Calculated properties

* the gas-phase protolysis Sn(CH3)4 + HI → Sn(CH3)3I + CH4: ωB97X-D3(BJ) Sn-I bond length in the first product (bond formed by the reaction) 2.66 angstrom, BO_Mayer(Sn–I) of the new bond in product 1 0.96, Sn Hirshfeld charge (first product) 0.48 e, d(H–C) of the new bond in the second product 1.10 angstrom, Mayer bond order of the new H-C bond in the second product 1.00